First-principles data

crystal, system, experiment, theory, electron affinity (EA) [eV]
(001) rock salt PbSe surface, slab thickness = 9.3 Å, PbSe (Fm-3m): electron affinity = 4.2 eV, SCAN, 3.75